{"formula": "(101) face of α-cristobalite SiO2 carrying 4.9 NH2 per nm²", "case": "etch step (*O)3SiF + HF(g) → (*O)2SiF2 + *OH (HF breaking the Si-O back bond), supercell cross-section 1.63 nm²", "xc": "HSE06-D3(BJ)//r2SCAN+rVV10 with a CCSD(T) cluster correction", "remark": "r2SCAN+rVV10 missed its lab check on barriers; the surface is metastable, as it has a lower form", "activation energy from the adsorbed state [eV]": 1.65, "transition state energy E_TS referenced to the free reactants [eV]": 1.04, "reverse activation energy [eV]": 0.81}